Calculated properties

According to r²SCAN, ReSrH9 (space group P63/mmc, #194) has a conduction-band density-of-states effective mass of 1.4 m₀, a Nc at 300 K of 4.3e+19 cm⁻³, an energy of the next conduction band above the lowest one of 0.70 eV, a mh of 1.0 m₀, a density of states effective mass of holes of 1.6 m₀ and a valence-band effective DOS at 300 K of 4.9e+19 cm⁻³.
According to HSE, Bi2MgBa2 (space group Ibam, #72) has a theoretical lowest direct bandgap of 1.06 eV, a theoretical fundamental gap including spin–orbit effects of 0.50 eV and a theoretical spin-orbit-corrected direct band-gap energy of 0.72 eV.
At the r²SCAN shifted to the HSE06 gap level, Sr3B2S6 (space group C2/m, #12) shows a direct optical absorption onset E_onset at 1 μm⁻¹ of 3.28 eV, a theoretical optical absorption onset relative to Eg of 0.27 eV, a direct optical absorption onset E_onset at 10 μm⁻¹ of 4.04 eV, a direct optical absorption coefficient α at λ = 589 nm of 0.00 per μm and a limiting efficiency of a 0.5-micrometre-thick solar cell based on the direct absorption spectrum of 2.0 %.
At the r²SCAN+U level, Co3P4O16 (space group P21/c, #14) shows an average volume per atom of 13.1 Å³ per atom.
At the r²SCAN level, La8Ag2Al (space group C2/m) shows a shear modulus of elasticity of 13.6 GPa, an E of 36.2 GPa, a Poisson ratio (ν) of 0.33, a density ρ of 6.39 g/cc, a hydrostatic bulk modulus of 34.9 GPa and a universal anisotropy index (5G_V/GR + KV/KR − 6) of 1.4.
At the r²SCAN level, Cu3MgSr2As4 (space group P-4m2, #115) shows a plasma energy ħω_p of 4.35 eV, an rms Fermi velocity ⟨v_F²⟩^(1/2) of 9.76 ×10⁵ m/s, a bulk resistivity × electron mean free path of 28.8 ×10⁻¹⁶ Ω m², a minimum unscreened plasma frequency of 0.59 eV, a Drude plasma energy (maximum over directions) of 5.32 eV and an electrical resistivity times electron mean free path (ρ·λ) for transport along the best axis of 19.5 ×10⁻¹⁶ Ω m².
At the r²SCAN level, Al3Y5C4 (space group P4/mbm, #127) shows an elastic stiffness C11 of 200 GPa, an elastic stiffness C12 of 47.0 GPa, an elastic stiffness C13 of 63.7 GPa, an elastic stiffness C33 of 227 GPa, an elastic stiffness C44 of 87.5 GPa and an elastic stiffness C66 of 68.8 GPa.
At the r²SCAN level, A15 V3Sb shows a Fermi-level DOS including spin-orbit effects of 0.42 per eV per atom.